First-principles data

When intermetallic FeGaAl in I4mm is calculated with r²SCAN, the density is 6.53 g/cm³, the energy above competing phases is 68 meV/atom, the cohesive energy is 3.82 eV/atom and the states at Fermi level is 0.03 per eV per atom.
When Mn5WP6O24 in P1 is calculated with r2SCAN+U, the bulk modulus is 98 GPa.
We ran r²SCAN on the (101) surface of La3CoCu in P-1 (no spin) and found that its surface energy is 0.71 J/m².
We ran r2SCAN+rVV10 on HoTeO3Cl(010) surface in Pnma (remark: 4f levels left out) and found that its ionization potential is 7.33 eV.
We ran r2SCAN+U on sodium manganese dioxide in Pmmn and found that its energy of formation is -2.05 eV per atom.
We ran r²SCAN on intermetallic LaAu in Pnma and found that its net moment is 0.00 μB per atom.
We ran r2SCAN, harmonic on zirconium hydride (Zr5H8) in I4/m (element: H) and found that its lowest optical phonon at Γ (negative if imaginary) by r2SCAN is 128 cm⁻¹, its highest phonon at Γ without the LO shift by r2SCAN is 1304 cm⁻¹, its lowest phonon among the waves that double the cell (negative if imaginary) by r2SCAN is 74 cm⁻¹, its most imaginary phonon (negative, or 0 if there is none) by r2SCAN is 0 cm⁻¹, its top of the phonon spectrum by r2SCAN is 1310 cm⁻¹ and its mean phonon frequency by r2SCAN is 775 cm⁻¹.
We ran HSE on Li4MnFe3B4O12 in P1 and found that its calculated least direct gap is 3.38 eV.